Simulation summary

Task: estimate the r²SCAN result for an In atom (bonded to 6 O; 2.70 Å from the defect) at interstitial H (charge -1; as a hydroxyl; nearest metals Zn at 2.4 Å, Zn at 2.4 Å, In at 2.6 Å, In at 2.7 Å and Zn at 2.7 Å) in In-Zn-O in the amorphous phase (In:Zn at. ratio 1:2) (remark: not checked against measurements; a learned potential made the glass; it may ionize in a larger cell; metals trap two of the electrons, and in HSE06 such forms are almost never as stable as charge +1; includes a lasting rearrangement of the glass; without the cell's charged background, about 0.2 eV higher per unit of positive charge; with the core hole its sign may differ).
Answer: initial-state In 1s core-level shift (CLS) from the mean In binding energy in the defect-free film -0.52 eV and initial-state ΔBE(In 1s) vs. the same atom without the defect -0.32 eV